Calculated properties

Calculations on Sr replacing Ca (Sr_Ca) (7-fold site) in CaGe2 (No. 164) (substituted fraction x = 1/12) with hybrid DFT (HSE06) yield a density of states within about 0.4 eV of the Fermi energy of 0.169 states/eV per atom.

Calculations on Ba substituting for Sr (14-fold site) in Sr3Ag2 (R-3) (11.1% Ba) with DFT (LDA) yield a density of states within about 0.4 eV of the Fermi energy of 0.784 states/eV per atom.